First-principles data

| crystal | system | method | length of the In-C bond being cleaved [Å] | Mayer bond order for the In-C bond being cleaved | length of the H-O bond being cleaved [Å] | Mayer bond order for the H-O bond being cleaved | d(In–O) of the forming bond [Å] | forming-bond In-O Mayer BO |
|---|---|---|---|---|---|---|---|---|
| the transition state of the gas-phase protolysis In(CH3)3 + H2O2 → In(CH3)2(OOH) + CH4 | singlet path | ωB97X-D3(BJ) | 2.40 | 0.56 | 1.21 | 0.47 | 2.28 | 0.35 |